Crystal  System  Method  Remark  Initial-state In 1s binding-energy shift (relative to its element's mean in the defect-free film) [eV]  Initial-state In 1s binding-energy shift (relative to the same atom without the defect) [eV]
non-crystalline InGaZnO<sub>4</sub> formed by cooling at 270 kelvin per picosecond  In atom (bonded to 5 O; 3.69 Å from the defect) at an O vacancy (charge +2; the missing O was bonded to 1 In, 1 Ga and 1 Zn; nearest metals In at 2.6 Å, Zn at 2.7 Å, Zn at 2.8 Å, Ga at 2.9 Å and In at 3.1 Å)  DFT-r2SCAN  not checked against measurements; a learned potential made the glass; includes a lasting rearrangement of the glass; without the cell's charged background, about 0.2 eV higher per unit of positive charge; with the core hole its sign may differ  0.19  -0.08
a-InGaO (In:Ga = 2:1)  In atom (bonded to 6 O; 3.57 Å from the defect) at an O vacancy holding one H (charge +1; as H on metal; the missing O was bonded to 2 In and 1 Ga; nearest metals Ga at 1.9 Å, In at 2.0 Å, In at 2.1 Å, Ga at 3.4 Å and In at 3.6 Å)  DFT-r2SCAN  not checked against measurements; a learned potential made the glass; without the cell's charged background, about 0.2 eV higher per unit of positive charge; with the core hole its sign may differ  -0.33  -0.04
amorphous In-Ga-Zn oxide (In:Ga:Zn = 1:3:2)  In atom (bonded to 4 O; 3.08 Å from the defect) at interstitial H (charge +1; as a hydroxyl; nearest metals Zn at 2.4 Å, Ga at 2.4 Å, In at 2.7 Å, Zn at 3.1 Å and In at 3.1 Å)  DFT-r2SCAN  not checked against measurements; a learned potential made the glass; without the cell's charged background, about 0.2 eV higher per unit of positive charge; with the core hole its sign may differ  0.40  0.34
a-InZnO (In:Zn = 5:1)  In atom (bonded to 5 O; 2.15 Å from the defect) at an O vacancy (charge +2; the missing O was bonded to 4 In; nearest metals In at 2.1 Å, In at 2.2 Å, In at 2.3 Å, In at 2.3 Å and In at 3.4 Å)  DFT-r2SCAN  not checked against measurements; a learned potential made the glass; includes a lasting rearrangement of the glass; without the cell's charged background, about 0.2 eV higher per unit of positive charge; with the core hole its sign may differ  0.22  0.16